- monoclinic K2CaNpTe4 (P2/m): r²SCAN+rVV10 largest local spin moment inside an integration sphere 3.30 μ_B
- orthorhombic AgSn5 (Cmmm): DFT-r2SCAN Ag 4d contribution to N(E_F) in states per eV per Ag atom 0.050, Sn 5s contribution to N(E_F) in states per eV per Sn atom 0.076, Sn 5p contribution to N(E_F) in states per eV per Sn atom 0.41
- triclinic C44H24N4 (P-1): r²SCAN+rVV10 conduction-band effective mass 3.00 m0
- BaNi2In (R-3m): DFT-r2SCAN unscreened Drude plasma frequency ħω_p 3.94 eV, minimum unscreened ħω_p over polarizations 1.77 eV, lowest bulk plasmon energy 9.82 eV, Q_LSP (−ε′/ε″) at 633 nm 0.09, α_s (opaque sample) 44 %, visible transmittance T_vis at a film thickness of 10 nm 36 %
- orthorhombic Zn(OH)F (Pnma): DFT-r2SCAN Pugh's ratio B/G 2.39, longitudinal speed of sound 5.25 km s⁻¹, transverse sound velocity 2.72 km s⁻¹, Debye sound velocity v_D 3.05 km s⁻¹, Debye characteristic temperature 431 K, κ_ph,min 1.3 W m-1 K-1
- CdNiF6 (R-3): r²SCAN+U calculated E_gap 2.42 eV
- monoclinic Sr2Ru2As2N (C2/m): DFT-r2SCAN EFG V_zz (Sr) 2.41 ×10²¹ V/m², η_Q(Sr) 0.06, abs(C_Q) for Sr 17.8 MHz, highest NQR transition frequency for Sr 2.96 MHz, EFG V_zz (Ru) 2.36 ×10²¹ V/m², η_Q(Ru) 0.65
- TmAl3 (Pm-3m): DFT-r2SCAN unscreened Drude plasma frequency ħω_p 6.15 eV, lowest bulk plasmon energy 15.40 eV, α_s (opaque sample) 39 %, visible transmittance T_vis at a film thickness of 10 nm 12 %, average interband ε₂ between 800 and 2500 nm 11